Computed values

| crystal | space group | system | theory | remark | result |
|---|---|---|---|---|---|
| Ga-Zn-O in the amorphous phase (Ga:Zn at. ratio 1:1) | - | Zn atom (bonded to 4 O; 3.34 Å from the defect) at an O vacancy with one H 2.5 Å away (charge -1; as H on metal; the missing O was bonded to 1 Ga and 2 Zn; the metals nearest to the vacant site are Ga at 1.6 Å, Zn at 1.7 Å, Zn at 2.2 Å, Ga at 2.9 Å and Ga at 3.3 Å) | DFT-r2SCAN | not checked against measurements; a learned potential made the glass; metals trap two of the electrons; without the cell's charged background, about 0.2 eV higher per unit of positive charge; with the core hole its sign may differ | initial-state Zn 1s binding-energy shift (relative to its element's mean in the defect-free film) 0.30 eV; initial-state Zn 1s binding-energy shift (relative to the same atom without the defect) -0.11 eV |
| gas-phase oxidative addition of H2O at Rh(hfac)(CO)2 to form RhH(hfac)(OH)(CO)2 | - | hfac: hexafluoroacetylacetonate | transition-state theory with Eckart tunneling on PBE0-D3(BJ)//ωB97X-D3(BJ) | the same calculation in ωB97M-V missed its lab check on rates; may be far slower at low pressure | log10 of the rate constant in cm³ molecule⁻¹ s⁻¹ (100 °C, high-pressure limit) -37.9; log10 of the rate constant in cm³ molecule⁻¹ s⁻¹ (200 °C, high-pressure limit) -32.7; log10 of the rate constant in cm³ molecule⁻¹ s⁻¹ (300 °C, high-pressure limit) -29.2; log10 of the rate constant in cm³ molecule⁻¹ s⁻¹ (400 °C, high-pressure limit) -26.7 |
| cubic scandium sesquioxide | - | complex of an O vacancy and substitutional F on the O site (V_O–F_O), charge +1, atom: Sc with 4 O at 2.03 to 2.15 Å and 1 F at 2.27 Å, 2.0 Å from the defect | DFT-r2SCAN | leaves out electrons in basins with no nucleus | Bader charge of Sc (ground state) 1.79 e; change in the Bader charge of Sc (from the perfect crystal) -0.28 e |
| non-crystalline Si4O5N2 | - | reaction Si-N + HBr → Si-Br + H-N of one molecule with one Si-N bond, pre-reaction complex at one 1.62 Å bond chosen for a low-energy transition state, attacked Si bonded to 4 N, leaving N bonded to 2 Si, Si–N–Si angle 142° | r2SCAN+rVV10 | a learned potential made the glass | Bader charge of the attacked Si 3.09 e; Bader charge of the leaving N -2.23 e; Bader charge of the molecule's Br -0.12 e; Bader charge of the transferred H 0.16 e |
| amorphous SiO2 with 4.1 OH per nm² | - | band of the bend of OH bonded to Si (the highest in wavenumber of 3 such; one mode per cell) at the reacting site before the step O-H* + SiMe2(NMe2)2 → O-SiMe(NMe2)2* + CH4, 1.5 nm² cell | r2SCAN+rVV10 | not checked against measurements; one small patch, and a learned potential made the glass | infrared intensity (per cell, field normal to the surface) 29 km/mol |
| bare monoclinic ZrO2(-111) | - | reaction TiCl3* → TiCl2* + Cl* (further dissociation; following TiCl4 → TiCl3* + Cl*; the grafted Ti is bonded to two O of the surface), 1.33 nm² cell | transition-state theory on RPBE//r2SCAN+rVV10 | not checked against measurements | log10 of the rate constant of crossing the barrier in s⁻¹ (100 °C) 11.4; log10 of the rate constant of crossing the barrier in s⁻¹ (200 °C) 11.6; log10 of the rate constant of crossing the barrier in s⁻¹ (300 °C) 11.7; log10 of the rate constant of crossing the barrier in s⁻¹ (400 °C) 11.8 |
| F-terminated β-Ga2O3(010) (11.6 F/nm²) | - | reaction Ga(CF3COO)3* → Ga vacancy + Ga(CF3COO)3(g) at a top Ga atom (originally bonded to 3 F and 2 O), simulation cell with a 1.37 nm² cross-section parallel to the surface | RPBE//r2SCAN+rVV10 | not checked against measurements; a state may be metastable; the surface is metastable, as it has a lower form | desorption energy of the etch product 1.03 eV |
| reaction Ru(cymene)(tmm)* + O* → Ru(cymene)* + CH2C(CH2)CH2O* on Ru(0001) precovered with 5.0 O per nm² | - | 1.59 nm² cell, cymene: p-cymene, tmm: trimethylenemethane | harmonic transition-state theory on rev-vdW-DF2 | this method missed its lab check on clean surfaces' barriers; a lower minimum lies just before the saddle; DFT didn't follow the whole path; may be too fast, as any rise to the separated fragments isn't counted | log10 of the forward rate constant in s⁻¹ (200 °C, per site at unit coverages) 11.9; log10 of the forward rate constant in s⁻¹ (300 °C, per site at unit coverages) 12.1; log10 of the forward rate constant in s⁻¹ (400 °C, per site at unit coverages) 12.3 |
| aqueous [Fe(C2H5O7P2)(H2O)4]⁻ | - | octahedral, quintet, ligand bound by 2 phosphoryl O, protonated at alcohol O and phosphoryl O; ligand, in any protonation state: 1-hydroxyethane-1,1-diphosphonate | B3LYP-D4/C-PCM with no outer waters | - | highest harmonic wavenumber 3832 cm-1 |
| a-InGaZnO (In:Ga:Zn = 1:1:4) | - | Zn atom (neighbours O at 1.87, 1.88 and 1.88 Å; nearest metal Zn at 2.99 Å; 2.47 Å from the defect) at an O vacancy (charge +2; the missing O was bonded to 4 Zn; nearest metals Zn at 1.9 Å, Zn at 2.0 Å, Zn at 2.2 Å, Zn at 2.5 Å and Zn at 3.4 Å) | LAK on r2SCAN geometries | such values missed their lab check; a learned potential made the glass; includes a lasting rearrangement of the glass | quadrupole coupling C_Q of ⁶⁷Zn 56.3 MHz; field-gradient asymmetry η 0.16 |
| non-crystalline Y2Si2O7 | - | reaction Y-O + NH3 → Y-NH2 + H-O of one molecule with one Y-O bond, at one 2.26 Å bond picked for a low transition state and for a low product, with the attacked Y bonded to 8 O, and the leaving O to 1 Si and 2 Y at angles of 98° and 141° to the bond, with the molecule beside it, before it reacts | r2SCAN+rVV10 | a learned potential made the glass; other bonds change too | Bader charge of the attacked Y 2.31 e; Bader charge of the leaving O -1.56 e; Bader charge of the molecule's N -1.34 e; Bader charge of the transferred H 0.45 e |
| cubic gallium monophosphide | - | Ga antisite on the P site (Ga_P), total magnetization (μB): 2 for q = 0, 1 for q = -1 | DFT-r2SCAN | the spin is unsure; from an extrapolated curve; such barriers missed their lab check, and real ones can be far lower | classical capture barrier from the configuration-coordinate curves (electron capture at charge 0) 0.89 eV; classical capture barrier from the configuration-coordinate curves (hole capture at charge -1) 0.26 eV |
| (0001) face of beta-Si3N4 bearing 6.0 NH2 and 6.0 NH species per square nanometre | - | C atom (in a molecule with no bond to the surface; bonded to 3 H and N; one of 4 alike) of intact adsorbed W(NtBu)2(NMe2)2, 0.67 nm⁻² coverage | HSE06 ΔSCF on r2SCAN+rVV10 geometries | not checked against measurements | core-level C 1s binding-energy shift (relative to C bonded to 3 H and N in gaseous W(NtBu)2(NMe2)2) -0.91 eV |
| (100)-oriented LiF surface | - | ligand transfer F* + AlCl3 → Cl* + AlFCl2, which hands Cl to a top Li atom (originally bonded to 5 F), simulation cell with a 1.18 nm² cross-section parallel to the surface | r2SCAN+rVV10 | - | length of the new Cl-Li bond in the product 2.37 Å |
| Ni2Al3 | P-3m1 | Mo on Al's site, the lowest of the inequivalent sites, rich limits set by the pure elements or spontaneous vacancies, ignoring other compounds | DFT-r2SCAN | not checked against measurements | solution energy (Ni-rich, Mo from bulk Mo) 1.37 eV; solution energy (Al-rich, Mo from bulk Mo) 2.43 eV |
| ordered Ge0.25Si0.75 | P-4m2 | Ce-on-Ge substitution, ordered phase of the alloy | DFT-HSE06 | less sure for a partly filled d or f shell; a charge may not be stable; this method missed its lab check | transition level above valence band (+1/0) 0.39 eV; transition level below conduction band (+1/0) 0.53 eV; transition level above valence band (0/-1) 0.49 eV; transition level below conduction band (0/-1) 0.42 eV |